Calculated properties

Within r²SCAN, Ca migration by the vacancy mechanism in ZrSi2 (Cmcm) (on Si's site, paired with a vacancy of Si, axes c < a < b) is found to have a Bader charge of Ca (at the transition state) of 1.19 e, a magnetic moment of Ca (at the transition state) of 0 μB, a relaxation volume (at the transition state) of 12.7 Å³, a shortest Ca-Si distance (at the transition state) of 2.77 Å and a shortest Ca-Zr distance (at the transition state) of 2.91 Å.